formula  space group  case  theory  remark  result
HfFe5  F-43m  -  DFT (r2SCAN)  -  atomic volume 13.3 Å³/atom
Hf2PdNi3Al2  P3m1  -1% strain applied along the [11-20] axis  MACE-MPA-0 (machine-learned potential)  -  strain energy 0.834 meV per atom; σ_uniaxial (tensile > 0) -1.753 GPa
Zr2GeC MAX phase  P6_3/mmc  -  PET-MAD-S 1.6 (machine-learned potential)  -  C44 125.1 GPa; ν_VRH 0.228; speed of sound (longitudinal, polycrystalline) 6.120 km/s; S-wave velocity of the polycrystalline material 3.631 km/s; elastic Debye temperature θ_D 469.6 K
InGa5N3As3  Pmm2  -  DFT (r2SCAN)  -  density ρ 5.880 g/cm³; mean nearest-neighbour distance 2.120 angstrom; a 3.641 angstrom; b-axis length 11.11 angstrom; lattice parameter c 5.098 angstrom; ⟨d⟩ from the N site to its 4 NNs 2.099 angstrom
AgPtCuAl5  P4mm  +1.5% uniaxial strain along [001]  DFT (PBEsol)  -  calculated VBM–CBM gap 0.00 eV
Ba2SO  Cc  -  DFT (LDA)  doubtful: it includes the strain energy of another functional's geometry  ΔE vs. Pnnm order 3.868 meV per atom
K4AuCuAsP  Cm  3 GPa  DFT (r2SCAN)  -  m_e* 0.32 m_0
LiLaTe2  R-3m  -  DFT (r2SCAN)  -  bulk modulus B_0 31 GPa
Lu3S4  I-43d  -  TM  -  near-Fermi-level density of states (DOS, window half-width ≈ 0.4 eV) 0.534 states/eV per atom
C3BrN  P21/m  -  HSE06+D3  -  m_e* 1.02 m_0
C8H2I4O4  C2/m  -  rVV10  -  m_e* 0.91 m_0
WPt5  P4/mmm  constrained to the CrPt5 lattice  DFT (r2SCAN)  -  bulk modulus B_0 311 GPa